Calculated properties

Calculations on the reaction Ru(EtCp)2 → C14H17Ru* + H* (by C-H scission; Ru(EtCp)2 = bis(ethylcyclopentadienyl)ruthenium) at a full inhibitor layer of 3-hexyne (bound by hexyne → C6H9* + ½ H2; 2.7 per nm²), less one molecule per cell, on Cu (111), bare (1.48 nm² supercell, gas pressure 10 Pa) with transition-state theory on optB88-vdW//r²SCAN+rVV10 (remark: not checked against measurements; the inhibitors move aside, over an unknown barrier; with estimated vibrations) yield a kB T² d ln k/dT for the reaction from the adsorbed state at 250 °C of 1.65 eV, a log10 of the first-order rate constant for reaction of the adsorbed species, in s⁻¹, at 250 °C of -2.0, a log10 of the backward rate constant (s⁻¹) at 250 °C of 5.2 and a log10 of the reaction probability per impingement at T = 250 °C of -9.9.

Calculations on the reaction O-H* + MoCl5 → O-MoCl4* + HCl at a full inhibitor layer of bis(dimethylamino)dimethylsilane (bound by SiMe2(NMe2)2 + H* → SiC4H12N* + C2H7N; 1.8 per nm²), less one molecule per cell, on amorphous Al2O3 with 7.2 OH per nm² (1.11 nm² cell, gas at 10 Pa) with transition-state theory on HSE06-D3(BJ)//r²SCAN+rVV10 (remark: not checked against measurements; one patch of a glass that a learned potential made; the slab has a lower form; with estimated vibrations) yield a kB T² d ln k/dT for the reaction from the adsorbed state at 400 °C of 0.49 eV, a log10 of the first-order rate constant for reaction of the adsorbed species, in s⁻¹, at 400 °C of 9.5, a log10 of the backward rate constant (s⁻¹) at 400 °C of 7.3 and a log10 of the reaction probability per impingement at T = 400 °C of 0.0.

With transition-state theory on r²SCAN+rVV10, we obtain for the reaction Ru(EtCp)2 → C14H17Ru* + H* (by C-H scission; Ru(EtCp)2 = bis(ethylcyclopentadienyl)ruthenium) at a full inhibitor layer of CF3COOH (bound by CF3COOH → C2O2F3* + ½ H2; 6.3 per nm²), less one molecule per cell, on Ru (0001), bare (1.57 nm² supercell, gas pressure 10 Pa) (remark: not checked against measurements; the inhibitors move aside, over an unknown barrier; with estimated vibrations) a kB T² d ln k/dT for the reaction from the adsorbed state at 250 °C of 1.57 eV, a log10(ν / s⁻¹) of the reaction out of the adsorbed state at 250 °C of 12.8, a log10 of the first-order rate constant for reaction of the adsorbed species, in s⁻¹, at 250 °C of -2.3, a log10 of the backward rate constant (s⁻¹) at 250 °C of 5.6 and a log10 of the reaction probability per impingement at T = 250 °C of -12.6.

With transition-state theory on HSE06-D3(BJ)//r²SCAN+rVV10, we obtain for the reaction Ru(chd)(CO)3 → Ru(chd)(CO)2* + CO (Ru(chd)(CO)3 = tricarbonyl(1,3-cyclohexadiene)ruthenium) at a full inhibitor layer of bis(dimethylamino)dimethylsilane (bound by SiMe2(NMe2)2 + H* → SiC4H12N* + C2H7N; 2.1 per nm²), less one molecule per cell, on amorphous SiO2 with 4.1×10¹⁴ OH/cm² (1.45 nm² supercell, gas pressure 10 Pa) (remark: not checked against measurements; one patch of a glass that a learned potential made; the reference layer relaxed to a lower form; the slab has a lower form; with estimated vibrations) a kB T² d ln k/dT for the reaction from the adsorbed state at 250 °C of 1.58 eV, a log10 of the first-order rate constant for reaction of the adsorbed species, in s⁻¹, at 250 °C of -0.7, a log10 of the backward rate constant (s⁻¹) at 250 °C of 10.9, an Arrhenius activation energy of the gaseous product's desorption step, 250 °C of 0.24 eV, a lg(k_des/s⁻¹) for gaseous product desorption, T = 250 °C of 11.1 and a log10 of the reaction probability per impingement at T = 250 °C of -12.8.

Calculations on the reaction O-H* + Hf(NMe2)4 → O-Hf(NMe2)3* + HNMe2 (Hf(NMe2)4 = tetrakis(dimethylamido)hafnium) at a full inhibitor layer of methanesulfonic acid (bound by MeSO3H + OH* → CH3SO3* + H2O; 4.2 per nm²), less one molecule per cell, on amorphous HfO2 with 6.7 OH per nm² (1.19 nm² cell, gas at 10 Pa) with transition-state theory on optB88-vdW//r²SCAN+rVV10 (remark: not checked against measurements; an unconfirmed saddle; one patch of a glass that a learned potential made; the reference layer relaxed to a lower form; with estimated vibrations) yield a kB T² d ln k/dT for the reaction from the adsorbed state at 250 °C of 0.42 eV, a log10 of the first-order rate constant for reaction of the adsorbed species, in s⁻¹, at 250 °C of 3.9 and a log10 of the reaction probability per impingement at T = 250 °C of -5.7.

With transition-state theory on rev-vdW-DF2//r²SCAN+rVV10, we obtain for the reaction [C5H7O2]* + Ru(PhEt)(Et-chd) → [C5H7O2]Ru(PhEt)* + Et-chd (Ru(PhEt)(Et-chd) = (1-ethyl-1,4-cyclohexadiene)(ethylbenzene)ruthenium) at a full inhibitor layer of acetylacetone (enol) (bound by Hacac → C5H7O2* + ½ H2; 3.4 per nm²) on bare TiN(100) (1.78 nm² cell, gas at 10 Pa) (remark: not checked against measurements; from a constrained structure, not a true saddle; with estimated vibrations) a kB T² d ln k/dT for the reaction from the adsorbed state at 250 °C of 5.35 eV, a log10 of the first-order rate constant for reaction of the adsorbed species, in s⁻¹, at 250 °C of -37.7 and a log10 of the reaction probability per impingement at T = 250 °C of -52.1.

Calculations on the reaction MoCl5 → MoCl4* + Cl* at a full inhibitor layer of (dimethylamino)trimethylsilane (bound by SiMe3(NMe2) → SiC5H14N* + ½ H2; 2.0 per nm²) on bare W(110) (1.48 nm² cell, gas at 10 Pa) with transition-state theory on rev-vdW-DF2//r²SCAN+rVV10 (remark: not checked against measurements; from a constrained structure, not a true saddle; its electronic state is in doubt; the inhibitors move aside, over an unknown barrier; with estimated vibrations) yield a kB T² d ln k/dT for the reaction from the adsorbed state at 400 °C of 0.24 eV, a log10 of the first-order rate constant for reaction of the adsorbed species, in s⁻¹, at 400 °C of 11.4 and a log10 of the site-normalized forward reaction rate in s⁻¹ at 400 °C, treating the reaction as irreversible of 4.1.

With transition-state theory on ωB97M-V//r²SCAN+rVV10, we obtain for the reaction N-H* + Hf(NMe2)4 → N-Hf(NMe2)3* + HNMe2 (Hf(NMe2)4 = tetrakis(dimethylamido)hafnium) at a full inhibitor layer of HCOOH (bound by HCOOH + NH2* → CHO2* + NH3; 4.3 per nm²) on amorphous Si3N4 with 4.3 NH2 and 4.3 NH per nm² (1.16 nm² cell, gas at 10 Pa) (remark: not checked against measurements; an unconfirmed saddle; its edge-sharing tetrahedra may be unusually reactive; one patch of a glass that a learned potential made; the slab has a lower form; with estimated vibrations) a kB T² d ln k/dT for the reaction from the adsorbed state at 250 °C of 0.71 eV, a log10 of the first-order rate constant for reaction of the adsorbed species, in s⁻¹, at 250 °C of 6.3, a log10 of the backward rate constant (s⁻¹) at 250 °C of 5.9 and a log10 of the reaction probability per impingement at T = 250 °C of -4.9.